When YBr3 in P63/m (on the lattice of CeBr3) is calculated with DFT (r2SCAN), the elastic constant C44 is 20.50 GPa.

When TiTcNiAl in No. 216 (lattice fixed to that of TiTcPtAl) is calculated with DFT (PBEsol), the elastic constant C44 is 79.18 GPa, the largest spin moment on one atom is 0.000 μB, the Poisson's ratio (Hill average) is 0.264, the longitudinal speed of sound in a polycrystal is 6.105 km/s, the transverse speed of sound in a polycrystal is 3.456 km/s and the elastic Debye temperature is 472.8 K.